Simulation summary

Task: estimate the optB86b-vdW result for hexagonal Hg3S2Se (P6_3mc, #186) (at p = 2 GPa).
Answer: V/N 26.6 Å³/atom

Task: estimate the GGA-PBEsol result for PbHg4S3Se2 (C2/m) (on the lattice of PbCd4S3Se2).
Answer: density of states within about 0.2 eV of the Fermi energy 0.181 states/eV per atom

Q: What does HSE06+D3(BJ) give for C3H20N4O10 (Fmm2) (at 1 GPa) (remark: doubtful)?
A: The hole effective mass (harmonic mean over directions) is 5.843 m_e.

Task: estimate the HSE result for PbGe3SSe3 (Cm) (-1.5% uniaxial strain along [010]).
Answer: maximum distance from Se to its first-shell neighbors 3.433 Å and ⟨ε⊥⟩ 0.670 %

Q: What does PBEsol+SOC give for hexagonal hafnium ruthenium aluminum carbide Hf4RuAlC2 (P-6m2, #187)?
A: The density of states within about 0.2 eV of the Fermi energy is 0.534 states/eV per atom.

Task: estimate the vdW-DF2 result for Pt2NiCoAl6 (P3m1) (remark: doubtful: it includes the strain energy of another functional's geometry).
Answer: formation energy per atom -0.71 eV/atom

Task: estimate the LC-ωPBE result for triclinic Na2HPSe4 (P1, #1) (cell parameters taken from Cu2HPSe4).
Answer: calculated Eg 7.32 eV

Q: What does GGA-PBEsol give for rhombohedral potassium iridium selenide KIrSe2 (R-3m, #166)?
A: The elastic Debye temperature θD is 255.9 K.

Q: What does GGA-PBEsol give for monoclinic Cu2CaSiTe3S (Pc, #7) (remark: doubtful)?
A: The electron effective mass m* is 0.88 m_e.

Task: estimate the rVV10 result for triclinic C14H8Fe2N6O4S4 (P-1, #2) (at p = 8 GPa).
Answer: hole effective mass (harmonic mean over directions) 1.882 m_e and highest spin moment of any atom 0.949 μB

Q: What does AM05 give for BaAs3 (C2/m) (+2% uniaxial strain along [001])?
A: The density of states within about 0.2 eV of the Fermi energy is 0.124 states/eV per atom, the energy difference ΔE with respect to the unstrained lattice is 1.703 meV atom⁻¹ and the σ (uniaxial, tension positive) is 0.934 GPa.

Task: estimate the MS1 result for SrBi2O6 (P-31m) (+3% uniaxial strain along [11-20], other dimensions held).
Answer: lowest photon energy hν with α ≥ 10 μm⁻¹ 2.403 eV, power reflection coefficient at 589 nm 19.21 %, refractive index at 589 nm 2.525, optical constant k at λ = 589 nm 0.276, refractive index at 193 nm 2.139 and optical constant k at λ = 193 nm 0.640

Task: estimate the GLLB-SC result for zircon-type hafnium silicate (uniaxial ε_[001] = +1%, ε⊥ = 0) (remark: doubtful: the result may have an error that comes from the set-up or the analysis).
Answer: electron effective mass m* 2.01 m_e

Task: estimate the LDA result for LiPtNiGa (F-43m).
Answer: V/N 12.0 Å³/atom

Task: estimate the r²SCAN result for MgCu2SiSSe3 (Cm) (+1.6% biaxial strain in the (001) plane).
Answer: V/N 21.3 Å³/atom

Task: estimate the DD-RSH-CAM result for rhombohedral potassium ytterbium oxide KYbO2 (R-3m, #166) (remark: 4f levels left out).
Answer: calculated Eg 7.22 eV